Simulation summary

[DFT-LDA] wurtzite GaN containing 33.3 at.% scandium relative to total cations, (0001) thin film, in-plane biaxial strain +1%, one Ga32Sc16N48 quasirandom supercell, homogeneous ferroelectric switching along the path through the planar h-BN-like configuration: half the switched polarization along c = 112.9 μC cm⁻²
[r²SCAN+rVV10] wurtzite Al0.67Sc0.33N containing 8.33 at.% boron relative to total cations, (0001) thin film, in-plane biaxial strain -3%, one Al28Sc16B4N48 quasirandom supercell, homogeneous ferroelectric switching along the path through the planar h-BN-like configuration: half the switched polarization along c = 118.4 μC cm⁻², mean anion displacement between the two polarization states, relative to the cations = 1.105 Å, effective anion charge averaged over the switching path = -2.92 e